At the rev-vdW-DF2 level, CH3CHO on Ir(100) (remark: some starts fell apart, so it may be short-lived) shows an adsorption zero-point energy difference, adsorbed minus free state of 0.03 eV, a net atoms-in-molecules (AIM) charge of the adsorbate of -0.35 e, an adsorption-induced work function change at a coverage of one adsorbate per 1.19 nm² of -0.33 eV and an upper end of the adsorbate's harmonic vibrational spectrum of 3024 cm⁻¹.